DFT results

crystal  symmetry  case  functional  formation energy [eV per atom]
Zr4CSb2  I4/mmm  -  r²SCAN  -0.71
Eu2IrGa  Amm2  -  r²SCAN  -0.57
NaCrO(SO4)  C2/c, #15  -  r2SCAN+U  -1.90
Ti2O2F  C2/c  -  r²SCAN  -2.99
V4O9(OH)  Aem2, #39  -  r2SCAN+U  -2.17
ordered Mg0.5Zn0.5S  Pna21, #33  -  r²SCAN  -1.31
La2CuIrO6  P-1, #2  -  r2SCAN+rVV10  -2.34
rhombohedral NaAsF6  -  -  r2SCANh  -2.62
ZrCdAs2  P-4m2  -  r²SCAN  -0.48
Cu2O(SeO3)  C2/m, #12  -  r²SCAN  -0.72
RbKCeTaO5  P4/nmm, #129  -  r²SCAN  -2.92
NiCSe  P213  no spin  PBE  0.69
TlI7  Pbam, #55  -  r2SCAN+rVV10  -0.17
Cu2SiO4  I-42m, #121  -  r²SCAN  -1.62
NpHg  P4/mmm, #123  -  PBE  0.19
CaMgRhH5  Imm2, #44  -  r²SCAN  -0.51